Calculated properties

- HSe in P-1, triclinic: PBEsol calculated band gap 0.00 eV
- ZrNbAl6 in C2/m: PBEsol (remark: without LO-TO splitting) top optical phonon 346 cm-1
- Fe3Ni3SbAs2 in P-62m, hexagonal: PBEsol (remark: not the ground state) bulk modulus 152 GPa
- La2CoNiO6 in R-3, +3.6% shear strain between [11-20] and [1-100]: mBEEF largest spin moment on one atom 1.493 μB
- ordered In0.6Ga0.2Al0.2P in Cm, monoclinic: LDA calculated band gap 0.96 eV
- W2B in I4/mcm, tetragonal, biaxial ε∥ = -0.75%, (110) plane: r²SCAN lattice constant a 5.557 Å, lattice constant c 4.721 Å, density 17.24 g/cm³, mean distance to the nearest neighbour 2.372 Å, shortest distance from B to its first shell of neighbours 2.361 Å, longest distance from B to its first shell of neighbours 2.386 Å; vs experiment: unstrained W2B (CuAl2 type (C16), I4/mcm): a = 5.56, c = 4.74 Å; unstrained W2B (I4/mcm): density 17.09 g/cm³
- ScSeF in C2/m, +1.5% biaxial strain in the (001) plane: rVV10 lowest optical phonon at the zone centre (negative if imaginary) 84.21 cm⁻¹
- Cs2ZnCl4 in I4/mmm, tetragonal: r²SCAN (remark: without LO-TO splitting) top optical phonon 228 cm-1
- TiNb in Fd-3m: PET-OMAD-S (machine-learned potential) shear modulus (Hill average) 11.05 GPa, Young's modulus (Hill average) 32.17 GPa, elastic constant C11 140.0 GPa, elastic constant C12 111.3 GPa, elastic constant C44 9.26 GPa, Poisson's ratio (Hill average) 0.456; vs experiment: Ti0.5Nb0.5 (alloy, Im-3m): Young's modulus 85 GPa (polycrystal, annealed 800 °C and water quenched)
- Ag2SnSb2 in R-3m, rhombohedral: PET-OMat-S (machine-learned potential) (remark: doubtful: it relaxed to a cell whose proportions differ from the given one's by over 8%) lowest optical phonon at the zone centre (negative if imaginary) 42.85 cm⁻¹
- IrNi5 in Cmmm, -2.25% biaxial strain in the (010) plane: r²SCAN longest distance from Ni to its first shell of neighbours 2.557 Å, strain normal to the (010) plane 2.604 %
- ordered Cs1.5Rb0.5Te in P-4m2, tetragonal: LDA volume 53.0 Å³/atom
- ordered InP0.25As0.25Sb0.5 in Pmm2, orthorhombic, at 1.5 gigapascals: r2SCANh calculated band gap 0.63 eV
- RuIr3 in Pmmm, orthorhombic: r²SCAN phonon-limited resistivity at 300 K 6.3 μΩ cm
- TiCu2Al in Fm-3m, +1.6% biaxial strain in the (001) plane, other dimensions held: MS0 calculated band gap 0.00 eV
- ScRhGe in P-62m, hexagonal, fixed ScCuGe cell: TASK density of states within about 0.2 eV of the Fermi level 0.328 states/eV per atom